{"formula": "amorphous indium-gallium oxide (1:2 In:Ga)", "case": "O atom (bonded to 2 In and 1 Ga; 2.37 Å from the defect) at an O vacancy holding two H (charge +2; as one H on metal and a hydroxyl; the missing O was bonded to 2 In and 1 Ga; nearest metals Ga at 1.9 Å, In at 2.3 Å, In at 2.4 Å, In at 3.4 Å and Ga at 3.5 Å)", "xc": "LAK on r2SCAN geometries", "remark": "such values missed their lab check; a learned potential made the glass; includes a lasting rearrangement of the glass", "¹⁷O quadrupole coupling constant (C_Q) [MHz]": 4.79}
{"formula": "amorphous phase of In-Ga-Zn-O with 2:1:3 cation stoichiometry", "case": "O atom (bonded to 4 Zn; 2.88 Å from the defect) at an O vacancy holding one H (charge +1; as H on metal; the missing O was bonded to 1 In, 1 Ga and 2 Zn; nearest metals Zn at 1.8 Å, Zn at 1.9 Å, In at 2.2 Å, Ga at 2.3 Å and Zn at 3.4 Å)", "xc": "LAK on r2SCAN geometries", "remark": "such values missed their lab check; a learned potential made the glass", "¹⁷O quadrupole coupling constant (C_Q) [MHz]": -2.47}
{"formula": "amorphous In-Ga-Zn oxide (In:Ga:Zn = 1:1:2)", "case": "O atom (bonded to 1 In, 1 Ga and 1 Zn; 3.34 Å from the defect) at an O vacancy (charge 0; the missing O was bonded to 2 In, 1 Ga and 1 Zn; nearest metals Ga at 1.6 Å, In at 1.9 Å, Zn at 2.3 Å, In at 2.7 Å and Ga at 3.0 Å)", "xc": "LAK on r2SCAN geometries", "remark": "such values missed their lab check; a learned potential made the glass; includes a lasting rearrangement of the glass", "¹⁷O quadrupole coupling constant (C_Q) [MHz]": 5.19}
{"formula": "amorphous indium-zinc oxide (2:1 In:Zn)", "case": "O atom (bonded to 3 In and 1 Zn; to 2 In and 1 Zn without the defect; 3.54 Å from the defect) at interstitial H (charge +1; as a hydroxyl; nearest metals Zn at 2.3 Å, Zn at 2.4 Å, In at 2.7 Å, Zn at 2.9 Å and In at 2.9 Å)", "xc": "r2SCAN", "remark": "such values missed their lab check; a learned potential made the glass", "¹⁷O quadrupole coupling constant (C_Q) [MHz]": -1.21, "quadrupole asymmetry parameter η": 0.84}
{"formula": "amorphous In-Ga oxide (In:Ga = 1:5)", "case": "O atom (bonded to 3 Ga at 1.86 to 1.93 Å), defect-free, quenched sample 6", "xc": "r2SCAN", "remark": "such values missed their lab check; a learned potential made the glass", "¹⁷O quadrupole coupling constant (C_Q) [MHz]": 5.63, "quadrupole asymmetry parameter η": 0.31}
{"formula": "amorphous indium-zinc oxide (1:2 In:Zn)", "case": "O atom (bonded to 1 In and 3 Zn; 3.79 Å from the defect) at interstitial H (charge +1; as a hydroxyl; nearest metals Zn at 2.3 Å, Zn at 2.5 Å, Zn at 2.5 Å, In at 2.6 Å and Zn at 2.7 Å)", "xc": "LAK on r2SCAN geometries", "remark": "such values missed their lab check; a learned potential made the glass; the sign means little, as η is near 1", "¹⁷O quadrupole coupling constant (C_Q) [MHz]": -2.50}
{"formula": "amorphous phase of In-Ga-Zn-O with 3:1:1 cation stoichiometry", "case": "O atom (bonded to 4 In at 2.11 to 2.61 Å), sample 7, generated by quenching, no defect introduced", "xc": "HSE06 on r2SCAN geometries", "remark": "such values missed their lab check; a learned potential made the glass", "¹⁷O quadrupole coupling constant (C_Q) [MHz]": 4.13}
{"formula": "amorphous gallium-zinc oxide (5:1 Ga:Zn)", "case": "O atom (bonded to 2 Ga and 1 Zn; 3.73 Å from the defect) at interstitial H (charge -1; as a hydroxyl; nearest metals Ga at 2.3 Å, Ga at 2.6 Å, Ga at 2.7 Å, Zn at 3.0 Å and Ga at 3.2 Å)", "xc": "HSE06 on r2SCAN geometries", "remark": "such values missed their lab check; a learned potential made the glass; metals trap two of the electrons; includes a lasting rearrangement of the glass", "¹⁷O quadrupole coupling constant (C_Q) [MHz]": 6.24}